Computed values

Q: What does r2SCAN with semicore states give for an O atom (bonded to 1 In and 3 Zn at 1.98 to 2.15 Å) in InGaZnO₄ in the amorphous phase (defect-free, melt-quenched sample 8) (remark: such values missed their lab check; a learned potential made the glass)?
A: The ¹⁷O NMR quadrupolar coupling parameter C_Q is -2.46 MHz.